Calculated properties

amorphous W70B17Si13
functional: r²SCAN
remark: a learned potential made the glass
harmonic heat capacity at 100 K: 0.101 J g⁻¹ K⁻¹
harmonic heat capacity at 150 K: 0.128 J g⁻¹ K⁻¹
harmonic heat capacity at 200 K: 0.144 J g⁻¹ K⁻¹
harmonic heat capacity at 250 K: 0.155 J g⁻¹ K⁻¹
harmonic heat capacity at 300 K: 0.162 J g⁻¹ K⁻¹
harmonic heat capacity at 400 K: 0.171 J g⁻¹ K⁻¹

amorphous InGaSnZnOx (In:Ga:Sn:Zn = 40:26:23:11)
functional: r²SCAN with HSE06's shift
remark: a learned potential made the glass
index of refraction at 633 nm: 2.050